crystal	symmetry	system	theory	energy relative to the unstrained cell [meV/atom]	mean in-plane stress, positive in tension [GPa]
In2Ga5P6Sb	R3m, no. 160	(0001) plane strained biaxially by +2.25%, remaining dimensions unchanged	PBEsol	11.08	3.463
rocksalt NbC	-	(110) plane strained biaxially by +1.6%, remaining dimensions unchanged	MEAM (force field)	14.39	11.71
In5GaAlP7	R3m, no. 160	(0001) biaxial strain, ε = -2.4%	PET-OMat-S (machine-learned potential)	12.93	-3.565
La2FeAlO6	C2/m, no. 12	(001) biaxial strain, ε = +3%	MACE-MPA-0 (machine-learned potential)	19.55	8.536